First-principles data

Q: What does rigid-ion Morse (force field) give for MgTiO₃ (space group No. 160)?
A: The minimum optical phonon frequency ω_min at the Γ point (imaginary modes negative) is 95.67 cm^-1.

Task: estimate the PBE result for In₂AlSbAs₂ (space group No. 119) (-2% biaxial strain parallel to (001)).
Answer: minimum optical phonon frequency ω_min at the Γ point (imaginary modes negative) 37.67 cm^-1

Task: estimate the PET-OMAD-S (machine-learned potential) result for ZnAl (space group No. 166).
Answer: minimum optical phonon frequency ω_min at the Γ point (imaginary modes negative) 132.1 cm^-1

Q: What does MACE-MPA-0 (machine-learned potential) give for PtPd₂ (space group No. 139)?
A: The minimum optical phonon frequency ω_min at the Γ point (imaginary modes negative) is 104.3 cm^-1.

Q: What does SevenNet-0 (machine-learned potential) give for HfVO₄ (space group No. 109)?
A: The minimum optical phonon frequency ω_min at the Γ point (imaginary modes negative) is -131.7 cm^-1.

Q: What does SevenNet-l3i5 (machine-learned potential) give for Hf₄Al₂CN (space group No. 164)?
A: The minimum optical phonon frequency ω_min at the Γ point (imaginary modes negative) is 44.07 cm^-1.

Task: estimate the MACE-MPA-0+D3(BJ) (machine-learned potential) result for Ga₂TeSe (space group No. 164) (uniaxial [1-100] strain of +1.5%, laterally clamped).
Answer: minimum optical phonon frequency ω_min at the Γ point (imaginary modes negative) 22.09 cm^-1

Task: estimate the PBEsol result for Na₂AgScF₆ (space group No. 225).
Answer: minimum optical phonon frequency ω_min at the Γ point (imaginary modes negative) -131.4 cm^-1

Task: estimate the GFN1-xTB (tight binding) result for Ge₅Si (space group No. 44) (under uniaxial strain of -3% in the [100] direction).
Answer: minimum optical phonon frequency ω_min at the Γ point (imaginary modes negative) 63.53 cm^-1

Task: estimate the RPBE result for In2PAs (space group P-4m2) (+2.4% shear strain between [110] and [001]).
Answer: minimum optical phonon frequency ω_min at the Γ point (imaginary modes negative) 59.96 cm^-1

Task: estimate the PBEsol result for Zn4Te3Se (space group P-43m).
Answer: minimum optical phonon frequency ω_min at the Γ point (imaginary modes negative) 52.79 cm^-1 and linear birefringence (e-ray index minus o-ray index) 0.000

Q: What does r2SCAN give for GaAlPSb (space group No. 156)?
A: The minimum optical phonon frequency ω_min at the Γ point (imaginary modes negative) is 67.26 cm^-1.

Task: estimate the PET-MAD-S 1.6 (machine-learned potential) result for Ge3Si5 (space group P3m1) (-1% biaxial strain in the (0001) plane).
Answer: minimum optical phonon frequency ω_min at the Γ point (imaginary modes negative) 68.23 cm^-1

Task: estimate the EAM (force field) result for TiCu (space group P4/nmm) (-4.5% biaxial strain in the (001) plane).
Answer: minimum optical phonon frequency ω_min at the Γ point (imaginary modes negative) 163.2 cm^-1

Q: What does GFN1-xTB (tight binding) give for Bi₆TeSe₅ (space group No. 156)?
A: The minimum optical phonon frequency ω_min at the Γ point (imaginary modes negative) is 11.77 cm^-1.

Task: estimate the PET-MAD-S 1.6 (machine-learned potential) result for Si₃Ge₃N₈ (space group No. 146).
Answer: minimum optical phonon frequency ω_min at the Γ point (imaginary modes negative) 177.6 cm^-1

Task: estimate the PBE result for B20 CoSi.
Answer: minimum optical phonon frequency ω_min at the Γ point (imaginary modes negative) 189.6 cm^-1

Task: estimate the PBE+D3(BJ) result for AgCuBr₂ (space group No. 115).
Answer: minimum optical phonon frequency ω_min at the Γ point (imaginary modes negative) -52.67 cm^-1

Q: What does PBE give for PbSn (space group P63/mmc)?
A: The minimum optical phonon frequency ω_min at the Γ point (imaginary modes negative) is 48.86 cm^-1.

Task: estimate the SevenNet-0 (machine-learned potential) result for Al₃BN₂As₂ (space group No. 25) (remark: doubtful: it relaxed to a cell whose proportions differ from the given one's by over 8%).
Answer: minimum optical phonon frequency ω_min at the Γ point (imaginary modes negative) 71.85 cm^-1

Task: estimate the SevenNet-0 (machine-learned potential) result for Ir2NbVO8 (space group Pmmm).
Answer: minimum optical phonon frequency ω_min at the Γ point (imaginary modes negative) -67.76 cm^-1

Task: estimate the GFN1-xTB (tight binding) result for Al₃InP₄ (space group No. 215) (under uniaxial strain of +0.5% in the [001] direction).
Answer: minimum optical phonon frequency ω_min at the Γ point (imaginary modes negative) 78.50 cm^-1

Task: estimate the r2SCAN result for K₂NiO₂ (space group No. 139) (-3% biaxial strain parallel to (001)).
Answer: minimum optical phonon frequency ω_min at the Γ point (imaginary modes negative) 89.37 cm^-1

Task: estimate the GFN1-xTB (tight binding) result for hexagonal InN (-2.25% (11-20) biaxial strain, out-of-plane dimension fixed).
Answer: minimum optical phonon frequency ω_min at the Γ point (imaginary modes negative) 64.94 cm^-1